DFT results

1. Hf(NH3)Br adsorbed on Hf/N-terminated HfN(100): rev-vdW-DF2 d_min(Hf–N), adsorbate Hf to surface N 2.11 Å, minimum Hf(ads)-Hf(surf) bond distance 3.08 Å, d_min(Br–Hf), adsorbate Br to surface Hf 2.86 Å, hafnium–bromine bond length in the adsorbate 2.66 Å, hafnium–nitrogen bond length in the adsorbate 2.37 Å, nitrogen–hydrogen bond length in the adsorbate 1.03 Å
2. Ru(10-10) with 1.1 Cl per nm² on its terrace, etch step *RuCl2 + *Cl → RuCl3(g) (the Ru is an adatom, and takes Cl from the terrace), 0.92 nm² cell: rev-vdW-DF2//r2SCAN+rVV10 (remark: not checked against measurements; its electronic state is in doubt; r2SCAN+rVV10's magnetism here may be an artefact; the open-shell product is less sure) net reaction energy after product desorption 7.29 eV, product desorption energy 6.86 eV